{"formula": "Cs2RbKH4", "sg": "Cmmm", "xc": "DFT (r2SCAN)", "max. Γ phonon freq. (computed cell) [cm⁻¹]": 790.0, "mixing energy relative to Rb3KH4 and Cs3KH4 in the Cmmm structure [meV/atom]": 13.90}
{"formula": "tetragonal Cs2ZnCl4F", "sg": "#123", "xc": "DFT-PBEsol", "max. Γ phonon freq. (computed cell) [cm⁻¹]": 242.7}
{"formula": "tetragonal HfPd2Pt", "sg": "#123", "xc": "hybrid DFT (HSE06)", "max. Γ phonon freq. (computed cell) [cm⁻¹]": 219.3, "mixing energy relative to HfPd3 and HfPt3 in the Pm-3m structure [meV/atom]": -18.57}
{"formula": "orthorhombic CdCu2O3", "sg": "#59", "xc": "MACE-MPA-0 (machine-learned potential)", "max. Γ phonon freq. (computed cell) [cm⁻¹]": 514.4}
{"formula": "tetragonal Sc2MnAgC", "sg": "#123", "case": "[001] axis strained uniaxially by +1.5%", "xc": "MACE-MPA-0 (machine-learned potential)", "max. Γ phonon freq. (computed cell) [cm⁻¹]": 550.5, "strain energy per atom [meV/atom]": 1.147, "uniaxial stress (+ tensile, − compressive) [GPa]": 1.484}
{"formula": "monoclinic SrMoO4", "sg": "#11", "xc": "hybrid DFT (HSE06)", "max. Γ phonon freq. (computed cell) [cm⁻¹]": 954.5}
{"formula": "tetragonal TiCo2Al3", "sg": "#123", "xc": "MACE-MPA-0 (machine-learned potential)", "max. Γ phonon freq. (computed cell) [cm⁻¹]": 363.9}
{"formula": "monoclinic Cd3HgZnSTe4", "sg": "#8", "xc": "DFT-PBEsol", "max. Γ phonon freq. (computed cell) [cm⁻¹]": 288.4, "mixing energy relative to Cd4ZnSTe4 and Hg4ZnSTe4 in the Cm structure [meV/atom]": 12.28}